monoclinic vanadium oxide (VO2) (space group P21/c) | r2SCAN | calculated band gap 0.1 eV [experiment: band gap = 0.7 eV (300 K)]
triclinic radium osmium oxide (RaOs2O6) (space group P-1) | HSE06 | calculated band gap 1.5 eV
Na2CN2 (space group C2/m) | HSE06 | calculated band gap 4.5 eV
orthorhombic GeSe2 (space group Pmc21) | r²SCAN+rVV10 | calculated band gap 0.8 eV [experiment: GeSe2 (amorphous): optical gap = 2.2 eV (optical absorption)]
chalcopyrite LiGaTe2 (space group I-42d) | an optimally tuned hybrid with spin-orbit coupling | calculated band gap 2.7 eV [experiment: band gap = 2.31 eV (chalcopyrite)]
LuMoO3 (space group P-1) | r²SCAN+rVV10 | calculated band gap 1.0 eV
Hg2GeSiAs4 (space group I-4) | HSE06 with spin-orbit coupling | calculated band gap 0.0 eV
triclinic AuCu3Cs4Te14Se2 (space group P1) | DD-r²SCANH with spin-orbit coupling | calculated band gap 1.1 eV
trigonal silver zinc oxide (Ag3ZnO2) (space group P31m) | r2SCAN | calculated band gap 0.0 eV
tetragonal Zn3Mn4Ba3As4Te4 (space group I-4m2) | HSE06 | calculated band gap 1.2 eV
orthorhombic AlOI (space group Pca21) | r²SCAN+rVV10 | calculated band gap 2.3 eV
monoclinic Sc6CaK8GeS16 (space group P2/m) | r²SCANh | calculated band gap 1.6 eV
trigonal Cr2Ga intermetallic (space group P-3m1) | r²SCAN+rVV10 | calculated band gap 0.0 eV
orthorhombic CaSeO4 (space group Cmce) | r2SCAN | calculated band gap 4.6 eV
triclinic GaFe5Zn5GeS16 (space group P1) | HSE06 | calculated band gap 1.1 eV
triclinic Mg3O5Te (space group P-1) | r²SCAN+rVV10 | calculated band gap 2.5 eV
KIn5S8 (space group C2/m) | HSE06 | calculated band gap 2.3 eV
tetragonal lithium beryllium chloride (Li2BeCl4) (space group P-42c) | r²SCAN0 | calculated band gap 8.5 eV
monoclinic gallium tantalum oxide (Ga2TaO3) (space group P2) | r2SCAN | calculated band gap 0.0 eV
trigonal FeCo2Ni intermetallic (space group P-3m1) | r2SCAN | calculated band gap 0.0 eV
tetragonal rubidium potassium iodide (RbK2I2) (space group P4/nmm) | rev-vdW-DF2 | calculated band gap 0.0 eV
monoclinic Cs3Ag2AuBi2 intermetallic (space group C2/m) | HSE06 | calculated band gap 1.6 eV
triclinic strontium lanthanum tantalum oxide (Sr2LaTaO6) (space group P1) | HSE06 | calculated band gap 5.3 eV
rhombohedral strontium gallium osmium oxide (Sr2GaOsO6) (space group R-3) | HSE06 | calculated band gap 1.7 eV